Relaxed structures from a DFT study of InMe3 adsorbed on GaN(10-10), with one F on each top Ga and one H on each top N

They can include metastable forms and reference structures, such as a clean host or a free molecule. Learned potentials proposed many of the starting structures, and made any amorphous part.

A slab (C3F12Ga48H21InN48), relaxed in r2SCAN+rVV10 with the first 60 atoms held:
133
Lattice="10.8451 0 0 -4.9375 9.0948 0 0 0 33" pbc="T T F"
F 1.775 0.061 5
F 4.566 1.577 5.001
F 7.358 3.093 5.001
F -0.695 4.609 5
F 2.098 6.124 5
F 4.889 7.641 5
H 8.356 1.256 5.646
H 0.303 2.772 5.646
H 3.095 4.287 5.646
H 5.887 5.803 5.646
H -2.166 7.319 5.646
H 0.626 8.835 5.646
Ga 1.409 0.735 6.594
N 8.537 0.923 6.599
Ga 4.201 2.25 6.594
N 0.484 2.439 6.599
Ga 6.993 3.766 6.594
N 3.276 3.954 6.599
Ga -1.06 5.282 6.594
N 6.068 5.47 6.599
Ga 1.732 6.798 6.594
N -1.985 6.986 6.599
Ga 4.524 8.314 6.594
N 0.807 8.502 6.599
Ga 6.811 0.772 7.478
N 3.098 0.953 7.52
Ga -1.242 2.288 7.478
N 5.89 2.469 7.52
Ga 1.55 3.803 7.478
N -2.163 3.984 7.52
Ga 4.343 5.319 7.478
N 0.629 5.5 7.52
Ga -3.711 6.835 7.478
N 3.421 7.016 7.52
Ga -0.918 8.351 7.478
N -4.632 8.532 7.52
Ga 0 0 9.345
N 7.122 0.199 9.311
Ga 2.792 1.516 9.345
N -0.931 1.714 9.311
Ga 5.585 3.031 9.345
N 1.862 3.23 9.311
Ga -2.469 4.547 9.345
N 4.654 4.746 9.312
Ga 0.324 6.063 9.345
N -3.399 6.262 9.311
Ga 3.116 7.579 9.345
N -0.607 7.777 9.311
Ga 5.423 0 10.237
Ga 8.214 1.516 10.238
Ga 0.162 3.032 10.237
Ga 2.954 4.548 10.237
Ga 5.746 6.063 10.238
Ga -2.307 7.579 10.237
N 1.7 0.198 10.264
N 4.492 1.714 10.264
N 7.284 3.23 10.265
N -0.769 4.745 10.264
N 2.023 6.261 10.264
N 4.816 7.777 10.264
Ga 1.396 0.759 12.096
N 8.519 0.955 12.068
Ga 4.189 2.273 12.098
N 0.467 2.472 12.069
Ga 6.98 3.79 12.097
N 3.259 3.986 12.07
Ga -1.073 5.305 12.096
N 6.049 5.503 12.07
Ga 1.719 6.821 12.095
N -2.003 7.018 12.068
Ga 4.512 8.337 12.096
N 0.789 8.535 12.069
Ga 6.818 0.76 12.986
N 3.095 0.957 13.023
Ga -1.236 2.276 12.986
N 5.888 2.474 13.024
Ga 1.559 3.788 12.988
N -2.166 3.988 13.02
Ga 4.35 5.303 12.989
N 0.629 5.502 13.019
Ga -3.704 6.824 12.986
N 3.42 7.016 13.02
Ga -0.913 8.339 12.986
N -4.633 8.537 13.02
N 7.126 0.197 14.808
N -0.926 1.714 14.808
N 1.869 3.223 14.82
N 4.656 4.736 14.82
Ga 0.313 6.082 14.848
N 7.443 6.258 14.808
Ga 3.106 7.598 14.849
N -0.608 7.774 14.808
Ga -0.008 0.019 14.853
Ga 2.785 1.521 14.861
Ga 5.584 3.041 14.861
Ga 8.365 4.564 14.854
N 1.714 0.159 15.732
Ga 8.232 1.492 15.74
N 4.514 1.674 15.723
Ga 0.164 3.021 15.727
N 7.309 3.197 15.732
Ga 2.962 4.532 15.721
N -0.753 4.721 15.716
Ga 5.754 6.055 15.727
N 2.041 6.229 15.728
Ga -2.296 7.552 15.741
N 4.828 7.751 15.716
Ga 0.501 9.067 15.73
H 1.572 0.464 16.703
H 4.363 1.951 16.699
H 7.131 3.482 16.703
H -0.933 5.049 16.671
H 1.859 6.564 16.68
H 4.651 8.081 16.671
F 8.64 0.778 17.307
F -1.92 6.82 17.307
F 0.875 8.376 17.316
F 0.489 2.447 17.363
F 3.298 3.914 17.374
F 6.059 5.47 17.363
H 3.385 0.299 18.11
H 6.286 1.87 18.11
H 1.849 1.1 18.619
H 6.454 3.594 18.619
C 2.881 0.875 18.89
C 6.079 2.607 18.891
In 3.956 2.708 19.409
H 2.86 0.223 19.767
H 6.636 2.268 19.767
H 3.611 5.179 20.513
H 2.062 4.308 20.551
C 3.137 4.217 20.709
H 3.308 3.96 21.755

A slab (C3F12Ga48H21InN48), relaxed in r2SCAN+rVV10 with the first 60 atoms held:
133
Lattice="10.8451 0 0 -4.9375 9.0948 0 0 0 33" pbc="T T F"
F 1.775 0.061 5
F 4.566 1.577 5.001
F 7.358 3.093 5.001
F -0.695 4.609 5
F 2.098 6.124 5
F 4.889 7.641 5
H 8.356 1.256 5.646
H 0.303 2.772 5.646
H 3.095 4.287 5.646
H 5.887 5.803 5.646
H -2.166 7.319 5.646
H 0.626 8.835 5.646
Ga 1.409 0.735 6.594
N 8.537 0.923 6.599
Ga 4.201 2.25 6.594
N 0.484 2.439 6.599
Ga 6.993 3.766 6.594
N 3.276 3.954 6.599
Ga -1.06 5.282 6.594
N 6.068 5.47 6.599
Ga 1.732 6.798 6.594
N -1.985 6.986 6.599
Ga 4.524 8.314 6.594
N 0.807 8.502 6.599
Ga 6.811 0.772 7.478
N 3.098 0.953 7.52
Ga -1.242 2.288 7.478
N 5.89 2.469 7.52
Ga 1.55 3.803 7.478
N -2.163 3.984 7.52
Ga 4.343 5.319 7.478
N 0.629 5.5 7.52
Ga -3.711 6.835 7.478
N 3.421 7.016 7.52
Ga -0.918 8.351 7.478
N -4.632 8.532 7.52
Ga 0 0 9.345
N 7.122 0.199 9.311
Ga 2.792 1.516 9.345
N -0.931 1.714 9.311
Ga 5.585 3.031 9.345
N 1.862 3.23 9.311
Ga -2.469 4.547 9.345
N 4.654 4.746 9.312
Ga 0.324 6.063 9.345
N -3.399 6.262 9.311
Ga 3.116 7.579 9.345
N -0.607 7.777 9.311
Ga 5.423 0 10.237
Ga 8.214 1.516 10.238
Ga 0.162 3.032 10.237
Ga 2.954 4.548 10.237
Ga 5.746 6.063 10.238
Ga -2.307 7.579 10.237
N 1.7 0.198 10.264
N 4.492 1.714 10.264
N 7.284 3.23 10.265
N -0.769 4.745 10.264
N 2.023 6.261 10.264
N 4.816 7.777 10.264
Ga 1.396 0.759 12.096
N 8.519 0.954 12.07
Ga 4.188 2.274 12.096
N 0.465 2.471 12.069
Ga 6.98 3.79 12.095
N 3.258 3.987 12.068
Ga -1.072 5.306 12.096
N 6.05 5.503 12.069
Ga 1.719 6.822 12.096
N -2.002 7.018 12.068
Ga 4.512 8.337 12.098
N 0.791 8.535 12.069
Ga 6.82 0.756 12.988
N 3.095 0.957 13.019
Ga -1.234 2.272 12.988
N 5.89 2.47 13.019
Ga 1.557 3.792 12.985
N -2.164 3.985 13.019
Ga 4.348 5.307 12.986
N 0.628 5.505 13.02
Ga -3.703 6.824 12.985
N 3.418 7.02 13.023
Ga -0.912 8.339 12.985
N -4.633 8.537 13.023
N 7.129 0.191 14.819
N 9.917 1.705 14.819
Ga 5.574 3.05 14.848
N 1.859 3.226 14.807
Ga -2.478 4.567 14.848
N 4.653 4.742 14.807
N -3.396 6.261 14.807
N -0.602 7.778 14.807
Ga 0 0.009 14.86
Ga 2.781 1.533 14.853
Ga 0.316 6.082 14.853
Ga 3.108 7.584 14.86
N 1.725 0.165 15.731
Ga 8.223 1.5 15.72
N 4.507 1.689 15.716
Ga 0.17 3.023 15.726
N 7.302 3.198 15.727
Ga 2.965 4.52 15.74
N -0.756 4.719 15.715
Ga 5.762 6.035 15.729
N 2.038 6.222 15.731
Ga -2.29 7.555 15.74
N 4.838 7.737 15.722
Ga 0.488 9.084 15.726
H 1.547 0.45 16.701
H 4.328 2.017 16.671
H 7.12 3.533 16.68
H -0.933 5.048 16.671
H 1.896 6.527 16.702
H 4.687 8.013 16.697
F 3.341 3.789 17.306
F 6.137 5.344 17.315
F -1.881 6.84 17.305
F 8.561 0.881 17.372
F 0.474 2.439 17.362
F 0.811 8.511 17.362
H 3.714 6.361 18.105
H -4.234 7.933 18.103
H 0.873 0.562 18.615
H 2.178 7.165 18.609
C 3.209 6.939 18.884
C -4.44 8.669 18.885
In 4.283 8.771 19.404
H 3.184 6.286 19.761
H -3.881 8.329 19.76
H 7.328 1.289 20.528
H 8.883 2.149 20.505
C 8.4 1.191 20.697
H 8.558 0.933 21.745

A slab (C3F12Ga48H21InN48), relaxed in r2SCAN+rVV10 with the first 60 atoms held:
133
Lattice="10.8451 0 0 -4.9375 9.0948 0 0 0 33" pbc="T T F"
F 1.775 0.061 5
F 4.566 1.577 5.001
F 7.358 3.093 5.001
F -0.695 4.609 5
F 2.098 6.124 5
F 4.889 7.641 5
H 8.356 1.256 5.646
H 0.303 2.772 5.646
H 3.095 4.287 5.646
H 5.887 5.803 5.646
H -2.166 7.319 5.646
H 0.626 8.835 5.646
Ga 1.409 0.735 6.594
N 8.537 0.923 6.599
Ga 4.201 2.25 6.594
N 0.484 2.439 6.599
Ga 6.993 3.766 6.594
N 3.276 3.954 6.599
Ga -1.06 5.282 6.594
N 6.068 5.47 6.599
Ga 1.732 6.798 6.594
N -1.985 6.986 6.599
Ga 4.524 8.314 6.594
N 0.807 8.502 6.599
Ga 6.811 0.772 7.478
N 3.098 0.953 7.52
Ga -1.242 2.288 7.478
N 5.89 2.469 7.52
Ga 1.55 3.803 7.478
N -2.163 3.984 7.52
Ga 4.343 5.319 7.478
N 0.629 5.5 7.52
Ga -3.711 6.835 7.478
N 3.421 7.016 7.52
Ga -0.918 8.351 7.478
N -4.632 8.532 7.52
Ga 0 0 9.345
N 7.122 0.199 9.311
Ga 2.792 1.516 9.345
N -0.931 1.714 9.311
Ga 5.585 3.031 9.345
N 1.862 3.23 9.311
Ga -2.469 4.547 9.345
N 4.654 4.746 9.312
Ga 0.324 6.063 9.345
N -3.399 6.262 9.311
Ga 3.116 7.579 9.345
N -0.607 7.777 9.311
Ga 5.423 0 10.237
Ga 8.214 1.516 10.238
Ga 0.162 3.032 10.237
Ga 2.954 4.548 10.237
Ga 5.746 6.063 10.238
Ga -2.307 7.579 10.237
N 1.7 0.198 10.264
N 4.492 1.714 10.264
N 7.284 3.23 10.265
N -0.769 4.745 10.264
N 2.023 6.261 10.264
N 4.816 7.777 10.264
Ga 1.396 0.758 12.093
N 8.516 0.954 12.069
Ga 4.189 2.273 12.093
N 0.466 2.472 12.07
Ga 6.978 3.794 12.094
N 3.261 3.988 12.07
Ga -1.075 5.306 12.094
N 6.052 5.508 12.075
Ga 1.72 6.825 12.094
N -2.002 7.019 12.071
Ga 4.511 8.337 12.093
N 0.784 8.534 12.076
Ga 6.816 0.757 12.988
N 3.1 0.952 13.009
Ga 9.606 2.278 12.982
N 5.889 2.473 13.018
Ga 1.559 3.795 12.985
N 8.675 3.99 13.018
Ga 4.35 5.31 12.989
N 0.629 5.506 13.007
Ga -3.694 6.826 13.001
N 3.419 7.023 13.022
Ga -0.917 8.328 13.009
N 6.21 8.533 13.011
Ga -0.005 0.014 14.834
N 7.121 0.196 14.821
Ga 2.785 1.528 14.831
N 9.909 1.705 14.803
Ga 5.57 3.05 14.844
N 1.871 3.227 14.81
Ga 8.36 4.572 14.847
N 4.656 4.748 14.82
Ga 0.319 6.072 14.84
N -3.388 6.276 14.832
N -0.62 7.763 14.843
Ga 3.106 7.594 14.856
N 1.709 0.186 15.698
Ga 8.226 1.5 15.729
N 4.506 1.685 15.712
Ga 0.179 3.004 15.711
N 7.295 3.201 15.727
Ga 2.956 4.529 15.745
N -0.756 4.693 15.674
Ga 5.761 6.049 15.725
N 2.046 6.233 15.711
N 4.834 7.752 15.729
Ga 0.489 9.075 15.727
Ga -2.297 7.553 15.871
H 1.511 0.548 16.635
H 4.322 2.021 16.663
H 7.115 3.521 16.682
H -0.747 4.98 16.659
H 1.811 6.464 16.684
H 4.656 8.087 16.681
F 0.488 2.316 17.325
F 3.391 3.847 17.327
F 8.574 0.874 17.355
F 6.162 5.445 17.358
F 0.787 8.538 17.398
C -2.082 7.124 17.782
F 0.594 5.388 17.89
H -2.305 6.066 17.931
H -1.062 7.397 18.063
H -2.795 7.692 18.382
H -1.337 3.082 18.783
H 8.112 4.119 19.219
C -1.744 3.771 19.523
In -0.421 5.436 19.671
H 0.863 7.739 19.918
H 9.004 3.251 20.475
C 0.547 7.033 20.686
H 1.424 6.653 21.21
H -0.113 7.521 21.4

A slab (C3F12Ga48H21InN48), relaxed in r2SCAN+rVV10 with the first 60 atoms held:
133
Lattice="10.8451 0 0 -4.9375 9.0948 0 0 0 33" pbc="T T F"
F 1.775 0.061 5
F 4.566 1.577 5.001
F 7.358 3.093 5.001
F -0.695 4.609 5
F 2.098 6.124 5
F 4.889 7.641 5
H 8.356 1.256 5.646
H 0.303 2.772 5.646
H 3.095 4.287 5.646
H 5.887 5.803 5.646
H -2.166 7.319 5.646
H 0.626 8.835 5.646
Ga 1.409 0.735 6.594
N 8.537 0.923 6.599
Ga 4.201 2.25 6.594
N 0.484 2.439 6.599
Ga 6.993 3.766 6.594
N 3.276 3.954 6.599
Ga -1.06 5.282 6.594
N 6.068 5.47 6.599
Ga 1.732 6.798 6.594
N -1.985 6.986 6.599
Ga 4.524 8.314 6.594
N 0.807 8.502 6.599
Ga 6.811 0.772 7.478
N 3.098 0.953 7.52
Ga -1.242 2.288 7.478
N 5.89 2.469 7.52
Ga 1.55 3.803 7.478
N -2.163 3.984 7.52
Ga 4.343 5.319 7.478
N 0.629 5.5 7.52
Ga -3.711 6.835 7.478
N 3.421 7.016 7.52
Ga -0.918 8.351 7.478
N -4.632 8.532 7.52
Ga 0 0 9.345
N 7.122 0.199 9.311
Ga 2.792 1.516 9.345
N -0.931 1.714 9.311
Ga 5.585 3.031 9.345
N 1.862 3.23 9.311
Ga -2.469 4.547 9.345
N 4.654 4.746 9.312
Ga 0.324 6.063 9.345
N -3.399 6.262 9.311
Ga 3.116 7.579 9.345
N -0.607 7.777 9.311
Ga 5.423 0 10.237
Ga 8.214 1.516 10.238
Ga 0.162 3.032 10.237
Ga 2.954 4.548 10.237
Ga 5.746 6.063 10.238
Ga -2.307 7.579 10.237
N 1.7 0.198 10.264
N 4.492 1.714 10.264
N 7.284 3.23 10.265
N -0.769 4.745 10.264
N 2.023 6.261 10.264
N 4.816 7.777 10.264
Ga 1.397 0.758 12.092
N 8.523 0.958 12.076
Ga 4.181 2.275 12.088
N 0.464 2.47 12.075
Ga 6.981 3.791 12.094
N 3.252 3.989 12.069
Ga -1.071 5.306 12.094
N 6.055 5.506 12.073
Ga 1.715 6.828 12.091
N -1.999 7.019 12.07
Ga 4.512 8.339 12.091
N 0.785 8.538 12.076
Ga 6.819 0.762 12.99
N 3.094 0.96 13.014
Ga -1.227 2.268 13.007
N 5.882 2.47 13.003
Ga 1.551 3.792 12.998
N -2.159 3.98 13.016
Ga 4.345 5.312 12.975
N 0.629 5.51 13.014
Ga -3.689 6.822 13.001
N 3.415 7.026 13.015
Ga -0.92 8.337 13.006
N 6.212 8.53 13.008
N 7.133 0.219 14.827
Ga 2.758 1.533 14.841
Ga 5.547 3.046 14.818
N 1.839 3.234 14.821
Ga -2.468 4.56 14.838
N 4.642 4.745 14.799
Ga 0.319 6.094 14.836
N -3.375 6.259 14.825
Ga 3.109 7.61 14.841
N -0.614 7.779 14.833
Ga -4.926 9.092 14.835
N -0.92 1.694 14.852
N 1.721 0.152 15.697
N 4.489 1.694 15.715
N 7.257 3.204 15.684
Ga 2.952 4.527 15.722
N -0.729 4.727 15.705
Ga 5.769 6.024 15.7
N 2.043 6.247 15.724
N 4.845 7.724 15.703
Ga 0.489 9.091 15.715
Ga 8.242 1.543 15.767
Ga 0.147 2.994 15.829
Ga -2.277 7.529 15.887
H 1.539 0.533 16.63
H 7.11 3.545 16.637
H 4.316 2.03 16.667
H -0.931 4.996 16.668
H 1.873 6.567 16.681
H 4.67 8.025 16.662
F 8.369 0.49 17.317
F 0.915 2.308 17.301
F 6.113 5.43 17.349
F 9.238 2.861 17.398
F 3.374 3.976 17.357
F 0.785 8.523 17.384
C -2.012 7.01 17.76
H -2.47 6.042 17.972
H -0.953 7 18.02
H -2.497 7.739 18.414
H 6.068 1.741 18.81
H 6.602 3.442 18.923
In 8.705 1.733 19.138
H 0.483 1.393 19.438
C 6.706 2.444 19.351
H 5.584 8.902 19.494
C -0.353 0.837 19.856
H 6.384 2.472 20.39
H -0.302 0.83 20.943

A slab (C3F12Ga48H21InN48), relaxed in r2SCAN+rVV10 with the first 60 atoms held:
133
Lattice="10.8451 0 0 -4.9375 9.0948 0 0 0 33" pbc="T T F"
F 1.775 0.061 5
F 4.566 1.577 5.001
F 7.358 3.093 5.001
F -0.695 4.609 5
F 2.098 6.124 5
F 4.889 7.641 5
H 8.356 1.256 5.646
H 0.303 2.772 5.646
H 3.095 4.287 5.646
H 5.887 5.803 5.646
H -2.166 7.319 5.646
H 0.626 8.835 5.646
Ga 1.409 0.735 6.594
N 8.537 0.923 6.599
Ga 4.201 2.25 6.594
N 0.484 2.439 6.599
Ga 6.993 3.766 6.594
N 3.276 3.954 6.599
Ga -1.06 5.282 6.594
N 6.068 5.47 6.599
Ga 1.732 6.798 6.594
N -1.985 6.986 6.599
Ga 4.524 8.314 6.594
N 0.807 8.502 6.599
Ga 6.811 0.772 7.478
N 3.098 0.953 7.52
Ga -1.242 2.288 7.478
N 5.89 2.469 7.52
Ga 1.55 3.803 7.478
N -2.163 3.984 7.52
Ga 4.343 5.319 7.478
N 0.629 5.5 7.52
Ga -3.711 6.835 7.478
N 3.421 7.016 7.52
Ga -0.918 8.351 7.478
N -4.632 8.532 7.52
Ga 0 0 9.345
N 7.122 0.199 9.311
Ga 2.792 1.516 9.345
N -0.931 1.714 9.311
Ga 5.585 3.031 9.345
N 1.862 3.23 9.311
Ga -2.469 4.547 9.345
N 4.654 4.746 9.312
Ga 0.324 6.063 9.345
N -3.399 6.262 9.311
Ga 3.116 7.579 9.345
N -0.607 7.777 9.311
Ga 5.423 0 10.237
Ga 8.214 1.516 10.238
Ga 0.162 3.032 10.237
Ga 2.954 4.548 10.237
Ga 5.746 6.063 10.238
Ga -2.307 7.579 10.237
N 1.7 0.198 10.264
N 4.492 1.714 10.264
N 7.284 3.23 10.265
N -0.769 4.745 10.264
N 2.023 6.261 10.264
N 4.816 7.777 10.264
Ga 1.396 0.757 12.092
N 8.517 0.954 12.069
Ga 4.19 2.273 12.093
N 0.466 2.472 12.071
Ga 6.976 3.795 12.094
N 3.262 3.987 12.07
Ga -1.075 5.307 12.095
N 6.052 5.509 12.077
Ga 1.719 6.825 12.094
N -2.003 7.018 12.07
Ga 4.511 8.335 12.093
N 0.785 8.535 12.073
Ga 6.816 0.758 12.986
N 3.099 0.954 13.008
Ga 9.604 2.277 12.979
N 5.889 2.474 13.019
Ga 1.561 3.795 12.981
N 8.674 3.989 13.02
Ga 4.349 5.309 12.992
N 0.629 5.503 13.009
Ga -3.693 6.826 13.007
N 3.419 7.021 13.022
Ga -0.917 8.328 13.005
N 6.21 8.533 13.011
Ga -0.002 0.009 14.835
N 7.127 0.198 14.815
Ga 2.788 1.52 14.832
N 9.914 1.707 14.806
Ga 5.567 3.049 14.847
N 1.871 3.224 14.812
Ga 8.35 4.574 14.848
N 4.648 4.745 14.822
Ga 0.32 6.079 14.84
N -3.388 6.278 14.839
N -0.615 7.765 14.829
Ga 3.106 7.595 14.855
N 1.71 0.18 15.694
Ga 8.223 1.499 15.726
N 4.508 1.677 15.71
Ga 0.171 3.025 15.668
N 7.293 3.198 15.731
N -0.765 4.702 15.676
Ga 5.758 6.048 15.725
N 2.047 6.235 15.716
N 4.833 7.752 15.726
Ga 0.492 9.068 15.724
Ga 2.951 4.531 15.756
Ga -2.275 7.542 15.895
H 1.531 0.511 16.644
H 4.325 2.013 16.661
H 7.116 3.52 16.688
H -0.773 4.983 16.663
H 1.819 6.477 16.688
H 4.654 8.084 16.678
F 8.628 0.865 17.339
F 0.478 2.33 17.341
F 3.369 3.776 17.314
F 6.106 5.415 17.354
F 0.837 8.506 17.369
C -2.006 7.201 17.8
F 0.745 5.087 17.871
H -1.089 6.646 18.002
H -2.861 6.673 18.222
H -1.9 8.165 18.305
H -2.19 4.34 18.456
H 8.636 2.634 18.982
C -1.846 3.635 19.216
In 0.295 3.592 19.238
H 2.911 3.566 19.722
H 2.235 1.999 20.22
H 8.588 3.952 20.173
C 2.094 3.079 20.25
H 2.072 3.4 21.29

The free adsorbate (C3H9In), relaxed in r2SCAN+rVV10:
13
C3H9In
In -0.005 0.004 -0.029
C 0.874 -1.596 1.145
H 0.787 -1.352 2.206
H 1.933 -1.715 0.917
H 0.362 -2.542 0.976
C -2.097 -0.107 -0.589
H -2.321 -1.079 -1.031
H -2.37 0.676 -1.295
H -2.721 -0.002 0.302
C 1.22 1.705 -0.586
H 1.479 2.277 0.307
H 2.152 1.366 -1.04
H 0.706 2.366 -1.282

A slab (F12Ga48H12N48), relaxed in r2SCAN+rVV10 with the first 60 atoms held:
120
Lattice="10.8451 0 0 -4.9375 9.0948 0 0 0 29" pbc="T T F"
F 1.775 0.061 5
F 4.566 1.577 5.001
F 7.358 3.093 5.001
F -0.695 4.609 5
F 2.098 6.124 5
F 4.889 7.641 5
H 8.356 1.256 5.646
H 0.303 2.772 5.646
H 3.095 4.287 5.646
H 5.887 5.803 5.646
H -2.166 7.319 5.646
H 0.626 8.835 5.646
Ga 1.409 0.735 6.594
N 8.537 0.923 6.599
Ga 4.201 2.25 6.594
N 0.484 2.439 6.599
Ga 6.993 3.766 6.594
N 3.276 3.954 6.599
Ga -1.06 5.282 6.594
N 6.068 5.47 6.599
Ga 1.732 6.798 6.594
N -1.985 6.986 6.599
Ga 4.524 8.314 6.594
N 0.807 8.502 6.599
Ga 6.811 0.772 7.478
N 3.098 0.953 7.52
Ga -1.242 2.288 7.478
N 5.89 2.469 7.52
Ga 1.55 3.803 7.478
N -2.163 3.984 7.52
Ga 4.343 5.319 7.478
N 0.629 5.5 7.52
Ga -3.711 6.835 7.478
N 3.421 7.016 7.52
Ga -0.918 8.351 7.478
N -4.632 8.532 7.52
Ga 0 0 9.345
N 7.122 0.199 9.311
Ga 2.792 1.516 9.345
N -0.931 1.714 9.311
Ga 5.585 3.031 9.345
N 1.862 3.23 9.311
Ga -2.469 4.547 9.345
N 4.654 4.746 9.312
Ga 0.324 6.063 9.345
N -3.399 6.262 9.311
Ga 3.116 7.579 9.345
N -0.607 7.777 9.311
Ga 5.423 0 10.237
Ga 8.214 1.516 10.238
Ga 0.162 3.032 10.237
Ga 2.954 4.548 10.237
Ga 5.746 6.063 10.238
Ga -2.307 7.579 10.237
N 1.7 0.198 10.264
N 4.492 1.714 10.264
N 7.284 3.23 10.265
N -0.769 4.745 10.264
N 2.023 6.261 10.264
N 4.816 7.777 10.264
Ga 1.395 0.766 12.093
N 8.519 0.958 12.072
Ga 4.184 2.284 12.094
N 0.463 2.471 12.07
Ga 6.984 3.777 12.1
N 3.252 3.993 12.073
Ga -1.067 5.297 12.097
N 6.047 5.49 12.067
Ga 1.727 6.825 12.096
N -1.997 7.017 12.066
Ga 4.503 8.34 12.094
N 0.803 8.543 12.067
Ga 7.134 6.808 12.944
Ga -0.897 8.359 12.943
Ga 6.829 0.769 13.02
N 3.092 0.963 13.027
Ga -1.227 2.258 13.017
N 5.88 2.473 13.016
Ga 1.547 3.787 13.008
N -2.157 3.978 13.021
Ga 4.34 5.312 12.995
N 0.631 5.51 13.012
N 3.418 7.029 13.031
N -4.625 8.52 13.007
Ga 10.815 0.004 14.828
N 7.122 0.235 14.839
N 9.925 1.68 14.826
Ga 5.569 3.039 14.849
N 1.821 3.254 14.831
N 4.662 4.746 14.813
Ga 0.348 6.063 14.843
N -3.381 6.227 14.799
N -0.581 7.771 14.785
Ga 2.758 1.586 14.859
Ga 8.392 4.508 14.859
Ga 3.103 7.641 14.869
Ga -2.314 7.617 15.439
Ga 5.45 0.007 15.746
N 1.722 0.142 15.697
N 4.486 1.691 15.735
N 7.265 3.201 15.728
Ga 2.952 4.529 15.735
N -0.733 4.748 15.73
Ga 5.752 6.03 15.736
N 2.05 6.254 15.734
N 4.85 7.727 15.718
Ga 0.093 2.949 15.939
Ga 8.307 1.547 15.952
H 1.573 0.488 16.653
H 4.314 2.027 16.688
H 7.114 3.575 16.67
H -0.929 5.01 16.698
H 1.87 6.566 16.693
H 4.642 8.063 16.665
F 1.145 2.265 17.239
F -1.42 2.644 17.194
F 8.216 0.321 17.27
F 3.494 4.03 17.345
F 6.357 5.55 17.335
F 0.442 8.292 17.33
